DFT results

Compound; System; Theory; Remark; Energy change on adsorption of the intact molecule (negative if bound) [eV]
clean (110) surface of tungsten; "HfCl4 adsorbed on a full inhibitor layer of hexafluoroacetylacetone (enol) (bound by Hhfac → C5HO2F6* + ½ H2; 2.0 per nm²), less one molecule per cell,, 1.48 nm² cell"; optB88-vdW//r2SCAN+rVV10; not checked against measurements; -2.05